Computed values

r2SCAN+rVV10 predicts that Ge(OMe)4 adsorbed on bare Cu(111) (coverage 1.14 per nm², intact) (remark: at best metastable, as a reacted form is lower in r2SCAN+rVV10) has a surface distortion energy of 0.17 eV, an adsorbate strain energy (distortion/interaction analysis) of 3.27 eV, an interaction energy between the deformed adsorbate and the deformed surface of -4.81 eV and an Ec^nl contribution to E_ads of -0.81 eV.

r2SCAN on r2SCAN+rVV10 geometries predicts that one Cl2 molecule in hydrogenated amorphous carbon (a-C:H) with 36% H (modelled as C96H54) (at one cell's lowest site, centred 1.66 Å from the nearest atom of the undisturbed glass, closest contact Cl to H 1.93 Å) (remark: not checked against measurements; the glass is a bond-switching model; for the intact gas, which may also react with the glass) has an incorporation energy E_inc (free-gas reference, negative means bound) of 4.78 eV.

scalar-relativistic ωB97M-V gives an isolated Be⁰–Ni⁰ atom pair (pair energy minus the sum of the isolated-atom energies, lowest state found) (remark: not checked against measurements) a pair interaction energy at an interatomic distance of 0.35 Å of 635.8 eV, a pair interaction energy at an interatomic distance of 0.4 Å of 451.6 eV, a pair interaction energy at an interatomic distance of 0.45 Å of 330.7 eV, a pair interaction energy at an interatomic distance of 0.5 Å of 245.9 eV, a pair interaction energy at an interatomic distance of 0.6 Å of 137.2 eV and a pair interaction energy at an interatomic distance of 0.7 Å of 76.90 eV.

PBE0-D3(BJ) on r2SCAN+rVV10 geometries gives one triplet O2 molecule in H-free a-SiO_xC_y with 9 at.% C (cell composition Si42C10O64) (at the minimum-energy site of one simulation cell, centre 3.08 Å from the closest atom of the guest-free glass, closest contact O···O = 3.04 Å) (remark: not checked against measurements; the glass is a bond-switching model; the search can miss sites where the gas takes an electron or reacts) an incorporation energy E_inc (free-gas reference, negative means bound) of -0.23 eV.

DFT (PBEsol) gives the [011]-oriented step edge on the aluminum-terminated (100) face of ruthenium monoaluminide (RuAl) (Pm-3m) (most stable PBEsol step-edge termination at mid-range chemical potentials (least coordinated atom: Al, CN 6), stoichiometric, without reconstruction, 1 layer high, derived from the (3 -1 1) vicinal face with 6.3 Å terraces, atom considered: Al with CN 9 at cutoff radius 3.09 Å) a displacement Δz from the ideal bulk site along the outward normal of the vicinal surface of -0.15 angstrom and an average bond length change relative to bulk of -1.4 %.

rev-vdW-DF2 predicts that the reaction NiCl2* + SiH3* → NiCl* + SiH3Cl* on Ni-terminated δ-Ni2Si(100) (axes b < a < c) (remark: this method missed its lab check; further bonds break past the saddle) has an activation energy relative to the separately adsorbed reactants of 1.07 eV.

DFT (r2SCAN) gives an N vacancy near the heterointerface of Al0.25Ga0.75N grown pseudomorphically on GaN(0001) (6.1-Å depth in Al0.25Ga0.75N relative to interface 1, where Al0.25Ga0.75N meets the (0001) Ga-face of GaN, 1 bonds to Al and 3 to Ga) (remark: one site in one model; the same calculation in HSE06 missed its lab check) an effective electron correlation energy, U_eff, of the defect in charge state +2 of -0.02 eV, an effective electron correlation energy, U_eff, of the defect in charge state +1 of 2.57 eV and an effective electron correlation energy, U_eff, of the defect in charge state 0 of 0.26 eV.

r2SCAN on r2SCAN+rVV10 geometries predicts that a Mo atom (in F5Mo; bonded to 5 F, and to Co of the surface) of the adsorbed product of the step MoF6 → MoF5* + F* on clean Co(0001) surface (adsorption density 1.19 nm⁻²) (remark: the product may have lower forms) has a ground-state q_Bader(Mo) of 2.10 e, a final-state Bader charge of Mo, including the core-hole charge of 1.80 e, a ground-state spin moment localized on Mo of -1.73 μB, a spin moment on the molybdenum atom in the core-hole final state of -2.04 μB and a core-hole-induced increase in the adsorbate's Bader electron count (overestimates CT) of 1.12.

hybrid DFT (HSE06) gives scandium-doped Hf0.5Zr0.5O2 in the polar Pca2_1 phase, Sc on 12.5% of cation sites with compensating V_O on 3.12% of O sites (stress-free, Hf14Zr14Sc4O62 SQS supercell, one configuration) a mean static k value at fixed strain of 25.4, a static dielectric constant for E ∥ a (long axis), clamped cell of 19.6, a strain-clamped static dielectric constant εbb of 24.3 and a polar-axis (c) static dielectric constant, strain-clamped of 32.3.

rev-vdW-DF2 on r2SCAN+rVV10 geometries gives the reaction Si-CH3 + H2O → Si-OH + CH4 of one molecule with one Si-CH3 bond in organosilicate glass (SiCOH) in porous form (methyl:Si = 2:3, cell formula Si27C18O45H54) (attack at the Si of one SiO3C1 unit, 1.84 Å bond taken as typical, leaving C attached to 3 H and 1 Si at 110°, 111° and 111° to this bond) (remark: the same calculation in r2SCAN+rVV10 missed its lab check on reaction energies; the glass is a bond-switching model) an E_products − E_reactants (free molecule and empty glass as reactants, byproduct removed to the gas phase) of -1.02 eV.

CCSD(T)//ωB97X-D3(BJ) gives the gas-phase dissociative electron attachment e⁻ + Me2S2 → CH3SSCH2 + H⁻ (parent molecule: dimethyl disulfide) (remark: not checked against measurements) a thermochemical onset at 0 K of 3.33 eV.

ωB97M-V//ωB97X-D3(BJ) predicts that the HfF + O channel of gas-phase HfOF dissociation (remark: not checked against measurements) has a D_0 of 7.05 eV.